DFT results

We ran SCAN on TaNb2C3 (Immm) (remark: doubtful: it includes the strain energy of another functional's geometry) and found that its E_form is -0.64 eV/atom.
When TaHf2NbSi4 (Pmmm) is calculated with PET-MAD-S 1.6 (machine-learned potential), the wavenumber of the lowest-lying optical phonon at the Brillouin zone centre (negative if imaginary) is -126.6 cm-1.
When Ti2ZrNbGe2Si6 (C222) (-0.8% equibiaxial strain in (010)) is calculated with PW91 (remark: doubtful: it includes the strain energy of another functional's geometry), the E(ε) − E(0) is 8.126 meV atom⁻¹.
We ran PBE on Hf5NbC3N3 (P3m1) and found that its E_form is -1.35 eV/atom.
We ran MACE-MPA-0 (machine-learned potential) on ZrCoGe2Si2 (C2) and found that its average volume per atom is 15.6 A^3/atom.
When Hf2Ta3C5 (R-3m) is calculated with optB88-vdW, the average volume per atom is 11.7 A^3/atom.
We ran RPBE on ScInCS (P3m1) (remark: doubtful) and found that its me* is 1.50 m₀.
When Nb4BPO2 (P-3m1) is calculated with PBE, the E_form is -1.07 eV/atom.